RPBE//r²SCAN+rVV10 gives the reaction Hf(MeCp)2Me(OMe) → Hf(MeCp)2(OMe)* + Me* (Hf(MeCp)2Me(OMe) = methoxo(methyl)bis(methylcyclopentadienyl)hafnium) on (0001) surface of ruthenium with all fcc hollow sites occupied by hydrogen atoms (supercell area of 1.01 nm²) (remark: not checked against measurements) a ΔEr for forming the adsorbed products from the non-interacting reactants of 1.89 eV.
transition-state theory on optB88-vdW//r²SCAN+rVV10 predicts that dicarbonyl(methylcyclopentadienyl)(nitrosyl)molybdenum adsorbed on a full inhibitor layer of butanethiol (bound by BuSH → C4H9S* + ½ H2; 5.6 per nm²) on bare TiN(100) (1.78 nm² cell) (remark: not checked against measurements; the reference layer relaxed to a lower form; with estimated vibrations) has a lg(k_des/s⁻¹), molecular desorption, T = 150 °C of 12.2.
transition-state theory on r²SCAN+rVV10 gives MoO2Cl2 adsorbed on a full inhibitor layer of aniline (bound by aniline → C6H6N* + ½ H2; 2.7 per nm²), less one molecule per cell, on clean (110) facet of W (supercell area of 1.48 nm²) (remark: not checked against measurements; with estimated vibrations) an Arrhenius activation energy for molecular desorption (400 °C) of 5.60 eV, a log10 of the attempt frequency for molecular desorption in s⁻¹ at 400 °C of 18.0, a lg(k_des/s⁻¹), molecular desorption, T = 250 °C of -36.0, a lg(k_des/s⁻¹), molecular desorption, T = 400 °C of -23.9 and a lg(k_des/s⁻¹), molecular desorption, T = 550 °C of -16.3.
transition-state theory on optB88-vdW//r²SCAN+rVV10 predicts that bis(ethylbenzene)molybdenum adsorbed on chlorinated monoclinic HfO2(-111) slab with a terminal Cl density of 2.3 nm⁻² and a bridging Cl density of 6.9 nm⁻² (1.31 nm² surface unit cell, gas-phase pressure of 10 Pa) (remark: not checked against measurements; an electron probably moves on adsorption; includes the strain of a crowded layer) has a lg θeq for molecular adsorption at 250 °C, with no reactions considered of -3.3.
ωB97M-V//r²SCAN+rVV10 gives the reaction Ru(PhEt)* + H2 → Ru(H2)* + PhEt (with the co-reactant's H-H bond parted) on amorphous Si3N4 with 4.3 NH2 and 4.3 NH per nm², carrying the product of Ru(PhEt)(Et-chd) → Ru(PhEt)* + Et-chd (supercell area of 1.16 nm²) (remark: not checked against measurements; its edge-sharing tetrahedra may be unusually reactive; one patch of a glass that a learned potential made; the precursor's own reaction is doubtful; the reference surface relaxed to a lower form; the slab has a lower form; the surface rearranged as it relaxed) a net reaction energy with reactants and products at infinite separation of 0.33 eV.
HSE06-D3(BJ)//r²SCAN+rVV10 predicts that the reaction MoCl5 → MoCl4* + Cl* at a full inhibitor layer of acetic acid (bound by AcOH + OH* → C2H3O2* + H2O; 4.1 per nm²), less one molecule per cell, on amorphous MoO3 surface bearing 4.1 OH groups per square nanometer, a model of the native oxide on Mo metal (supercell area of 1.46 nm²) (remark: not checked against measurements; a product has no bond to the surface, and might desorb; a structure isn't fully relaxed; its electronic state is in doubt; may be too low, as electrons probably enter the slab's coarsely sampled conduction band; one patch of a glass that a learned potential made; the reference layer relaxed to a lower form) has a ΔEr for forming the adsorbed products from the non-interacting reactants of -1.23 eV.
rev-vdW-DF2//r²SCAN+rVV10 gives the reaction C4H9S* → C4H9* + S* at a full inhibitor layer of butanethiol (bound by BuSH → C4H9S* + ½ H2; 5.9 per nm²) on clean (100) facet of Cu (supercell area of 1.01 nm²) (remark: r2SCAN+rVV10 missed its lab check on layers' densities and losses; the products may lie far above their lowest places) a ΔE_rxn (adsorbed products) of 0.44 eV.
ωB97M-V//r²SCAN+rVV10 gives the reaction Si-H* + Hf(MeCp)2Me(OMe) → Si-Hf(MeCp)2(OMe)* + CH4 (Hf(MeCp)2Me(OMe) = methoxo(methyl)bis(methylcyclopentadienyl)hafnium) on α-cristobalite SiO2(101) with 4.9 Si-H per nm² (1.63 nm² cell) (remark: r2SCAN+rVV10 missed its lab check on barriers) an energy barrier with respect to the adsorbed state of 1.97 eV and a transition-state energy referenced to the reactants at infinite separation of 1.25 eV.
optB88-vdW//r²SCAN+rVV10 predicts that the reaction Ru(EtCp)2 → C14H17Ru* + H* (by C-H scission; Ru(EtCp)2 = bis(ethylcyclopentadienyl)ruthenium) at a full inhibitor layer of bis(dimethylamino)dimethylsilane (bound by SiMe2(NMe2)2 + H* → SiC4H12N* + C2H7N; 1.9 per nm²) on disordered RuO2 on Ru(0001) with an OH density of 3.8 nm⁻² (ruthenium native-oxide model) (supercell area of 1.57 nm²) (remark: not checked against measurements; an unconfirmed saddle; its electronic state is in doubt; one patch of a glass that a learned potential made) has a transition-state energy referenced to the reactants at infinite separation of 2.25 eV, an energy barrier with respect to the adsorbed state of 3.25 eV and a change in transition-state energy on inhibition, inhibited minus uninhibited, most favourable site on each surface of 2.77 eV.
transition-state theory on HSE06-D3(BJ)//r²SCAN+rVV10 predicts that the reaction MoO2Br* + H2 → MoHO2* + HBr on O-MoO2Br*-bearing hydroxylated monoclinic ZrO2(-111) (4.5 bridging OH per nm²), from O-H* + MoO2Br2 → O-MoO2Br* + HBr (1.33 nm² surface unit cell, gas-phase pressure of 10 Pa) (remark: not checked against measurements; the adsorbed and transition states count from slightly different forms of the surface; the reference surface relaxed to a lower form) has an activation energy of the reaction from the adsorbed state, from the local Arrhenius slope at 250 °C of 1.55 eV and a lg(k/s⁻¹) for the reaction starting from the adsorbed state, 250 °C of -3.5.